{"formula": "a-Ta₂O₅ slab with 4.7 surface OH per nm²", "case": "reaction O-H* + Hf(MeCp)2Me(OMe) → O-Hf(MeCp)2(OMe)* + CH4 (Hf(MeCp)2Me(OMe) = methoxo(methyl)bis(methylcyclopentadienyl)hafnium), cell footprint 1.27 nm²", "xc": "optB88-vdW//r2SCAN+rVV10", "remark": "r2SCAN+rVV10 missed its lab check on barriers; one patch of a glass that a learned potential made; the slab has a lower form", "apparent activation energy relative to the separated reactants [eV]": -1.46}
{"formula": "amorphous Al₂O₃ with a surface fluorine density of 7.2 nm⁻²", "case": "Ta atom (bonded to 5 Cl, and to O of the surface) of intact adsorbed TaCl5, areal coverage of 0.90 per square nanometer", "xc": "r2SCAN ΔSCF on r2SCAN+rVV10 geometries", "remark": "its lab check passed, but had no case like this; one small patch, and a learned potential made the glass; the surface is metastable, as it has a lower form; its calibration, in a metal, may not carry over; a bond of the surface opens; less sure for a transition metal in a compound", "Ta 4f7/2 XPS binding energy referred to the vacuum level of the surface before adsorption and calibrated to a single measured peak [eV]": 33.31}
{"formula": "substitutional N on the O site in amorphous In-Ga-O (In:Ga = 1:2)", "case": "on a fourfold-coordinated O site with Ga (1.93, 1.95, 1.97 Å) and In (2.15 Å) neighbors in the pristine host", "xc": "HSE06 (relaxed in HSE06)", "remark": "a learned potential made the glass; not checked against measurements, and a related check on crystals missed; one site in one model; may include the glass's own relaxation; includes a lasting rearrangement of the glass", "(+1/0) defect level below the bottom of the conduction band [eV]": 0.84, "(+1/0) defect level above the top of the valence band [eV]": 2.17}
{"formula": "ZrSiO4", "sg": "I41/amd", "case": "vacancy of Si, charge -3, spin 1/2, about Cs symmetry, nucleus: Zr with 8 O at 1.98 to 2.41 Å, 2.15 Å from the atom with the most spin", "xc": "HSE06", "remark": "this charge is never the stable one; the isotropic part is numerically unsure by about 3 MHz; the isotropic part lacks core polarization", "⁹¹Zr isotropic hyperfine coupling constant [MHz]": -3.74}
{"formula": "Cl-doped Σ13 (431)[1̄11] symmetric tilt GB in fcc Cu", "case": "solute in place of Cu, solute density per area 1.02 nm⁻²", "xc": "PBEsol + Landauer transport", "remark": "the same calculation in r2SCAN missed its lab check on pure metals' clean boundaries; may not be converged", "ΔRA relative to the clean boundary [fΩ m²]": 0.144, "area-normalized resistance [fΩ m²]": 0.285, "mean electron reflectivity [%]": 24.8, "Landauer conductance per unit area [×10¹⁵ S/m²]": 0.8710}
{"formula": "reaction Ru(EtCp)(dmpd)* → Ru(CH3C(CH2)CHC(CH2)CH2)(EtCp)* + H* on Ru(10-15)", "case": "dmpd: 2,4-dimethylpentadienyl", "xc": "rev-vdW-DF2", "remark": "this method puts whole depositions too far uphill", "reaction energy for separately adsorbed reactants and products [eV]": -1.36}
{"formula": "non-crystalline In–Ga–Zn oxide with [In]:[Ga]:[Zn] = 3:1:2", "case": "mean spectrum of 8 random O atoms, defect-free, melt-quenched sample 4, broadened by 1 eV, energy scale aligned to the experimental peak of ZnO", "xc": "r2SCAN with a full core hole", "remark": "such values missed their lab check; a learned potential made the glass", "rising-edge energy at 0.25 Mb in the O K-edge absorption spectrum [eV]": 531.46, "O K-edge absorption centroid position in the 528–548 eV window [eV]": 538.47, "energy of the 1st of 2 peaks in the oxygen K-edge X-ray absorption spectrum [eV]": 534.5, "energy of the 2nd of 2 maxima in the oxygen K-edge X-ray absorption spectrum [eV]": 537.3}
{"formula": "gaseous WOI2", "case": "N₂ bath gas at 100 Pa, reactant at 10 Pa", "xc": "unimolecular rate theory on CCSD(T)//PBE0-D3(BJ)", "remark": "the same calculation in ωB97M-V missed its lab check on main-group rates", "log10 of the upper limit to the total single-step unimolecular decomposition rate in s⁻¹ at 100 °C": -30.8, "log10 of the upper limit to the total single-step unimolecular decomposition rate in s⁻¹ at 200 °C": -21.7, "log10 of the upper limit to the total single-step unimolecular decomposition rate in s⁻¹ at 300 °C": -15.9, "log10 of the upper limit to the total single-step unimolecular decomposition rate in s⁻¹ at 400 °C": -11.8}
{"formula": "non-crystalline In–Ga–Zn oxide with [In]:[Ga]:[Zn] = 5:1:6", "case": "O atom (bonded to 2 Ga and 1 Zn at 1.83 to 1.95 Å), pristine, quenched model 2", "xc": "LAK on r2SCAN geometries", "remark": "such values missed their lab check; a learned potential made the glass", "¹⁷O quadrupole coupling constant (C_Q) [MHz]": 4.56}
{"formula": "elementary step AlI₂* + * → AlI* + I* on Al₃Ti(110) with Al termination", "xc": "optB88-vdW//rev-vdW-DF2", "remark": "this method puts whole depositions too far uphill", "reaction energy for separately adsorbed reactants and products [eV]": 0.29}
{"formula": "Si–N bond cleavage in Si(OH)₃-NH₂ (a silicon nitride cluster model) by OH⁻ with N(CH₃)₄⁺ in aqueous solution", "case": "reactants plus 3 explicit H2O, preformed etchant complex conc. 1 M, associative mechanism, alt. to lowest path found", "xc": "ωB97M-V/C-PCM//B3LYP-D4", "remark": "this method missed its lab check; ωB97M-V's Si-N barriers are far below those from measured etch rates", "overall free-energy barrier ΔG‡ (25 °C, largest climb from the reactants or any earlier minimum) [kJ mol⁻¹]": 69.2}
{"formula": "perovskite NaTaO3", "case": "(001) film at +3% biaxial strain, space group Cc, pseudocubic axes a ≤ b, single domain at 0 K and fixed strain", "xc": "LDA", "remark": "the same calculation in r2SCAN+rVV10 missed its lab check; a very soft mode makes the permittivity uncertain normal to the film; the cell is polar, so this may be a frozen ferroelectric's response; the soft mode is very sensitive to the pseudopotentials", "minimum eigenvalue of the total (electronic + ionic) dielectric tensor": 56.3, "intermediate principal static relative permittivity": 65.1, "largest principal zero-frequency dielectric constant": 87.9}